Calculated properties

AM05 predicts that YScAu₂Ge₂ (yttrium scandium gold germanide) [P3m1] has an E_form of -0.83 eV/atom.

rev-vdW-DF2 gives Bi2LuO4F [C2/m] (remark: doubtful: it includes the strain energy of another functional's geometry) an E_form of -2.31 eV/atom.

DFT (PBEsol) predicts that CHf₂NTi₂ [Cmmm] has an E_form of -1.04 eV/atom.

HSE06 hybrid DFT gives Ge₂SSeTe₂ [Pm] (remark: doubtful: it includes the strain energy of another functional's geometry) an E_form of -0.06 eV/atom.

r2SCAN meta-GGA gives Ge₉Si₂Sn [P3m1] an E_form of 0.06 eV/atom.

r2SCAN meta-GGA predicts that F₂KMg₂NaO₁₀Sn₄ [C2/m] has an E_form of -2.09 eV/atom.

DFT-LDA predicts that beta-Bi₂O₁₁Ti₄ has an E_form of -2.80 eV/atom.

DFT-LDA predicts that TiVMoIr [F-43m] has an E_form of -0.54 eV/atom.

DFT (PBEsol) predicts that SrAgSb (strontium silver antimonide) [P6₃/mmc] has an E_form of -0.76 eV/atom.

TPSS gives LaPdP (lanthanum palladium phosphide) [P6̄m2] an E_form of -1.28 eV/atom.

MACE-MPA-0 (machine-learned potential) gives As₂CsK₂RbZn [R3m] an E_form of -0.44 eV/atom.

r2SCAN meta-GGA gives SrNiGa3 [I4mm] an E_form of -0.46 eV/atom.

HSE06 hybrid DFT gives Sc4S3O3 [C2] an E_form of -2.86 eV/atom.

DFT-LDA gives In4GaSb5 [Imm2] an E_form of -0.11 eV/atom.

AM05 predicts that MnNi2Al3 [P4/mmm] has an E_form of -0.54 eV/atom.

HSE06 hybrid DFT gives Y₂CoGe (yttrium cobalt germanide) [Amm2] an E_form of -0.42 eV/atom.

r2SCAN-L gives PSi [R3m] (remark: doubtful: it includes the strain energy of another functional's geometry) an E_form of -0.16 eV/atom. When PSi (Cmc21) is measured, the formation enthalpy is -62 kJ/mol (298 K, relative to white phosphorus).

MACE-MPA-0 (machine-learned potential) predicts that CdCu₂GeS₂Se₂ [P1] has an E_form of -0.37 eV/atom.

HSE06 hybrid DFT predicts that the Ti-Pd compound TiPd [P4/mmm] has an E_form of -0.55 eV/atom.

SCAN+rVV10 predicts that K₃NbO₄ (potassium niobium oxide) [Imm2] has an E_form of -2.37 eV/atom.

RPA@r2SCAN predicts that the Sc-Ru-Co compound Sc₂RuCo [Fm3̄m] has an E_form of -0.42 eV/atom.

PET-MAD-S 1.6 (machine-learned potential) gives MgZnS₂ (magnesium zinc sulfide) [I4̄2d] an E_form of -1.34 eV/atom.

TM gives the Sc-Ir-In-Al compound Sc₃IrIn₂Al₃ [P6̄2m] an E_form of -0.60 eV/atom.

HSE06 hybrid DFT predicts that Cu2CdSiSe2Te2 [Fmm2] has an E_form of -0.40 eV/atom.

optPBE-vdW predicts that CaCdGe [P4/nmm] has an E_form of -0.47 eV/atom.

LAK predicts that Al₂AsIn₂P₂Sb [P1] (remark: doubtful: it includes the strain energy of another functional's geometry) has an E_form of -0.46 eV/atom.

SG4 gives In₄NP₃ [P4̄m2] an E_form of -0.01 eV/atom.

PET-OMAD-S (machine-learned potential) predicts that HfTi4VN6 [P4/mmm] has an E_form of -1.80 eV/atom.

vdW-DF3-opt2 gives Sc2GaZr3N6 [C2/m] an E_form of -1.71 eV/atom.

DFT (PBEsol) predicts that SnSi6C [P-42m] has an E_form of 0.29 eV/atom.

HSE06 hybrid DFT gives the Zr-In compound Zr₂In [I4/mmm] an E_form of -0.28 eV/atom.

MS2 predicts that HfGe [Fm-3m] has an E_form of -0.62 eV/atom.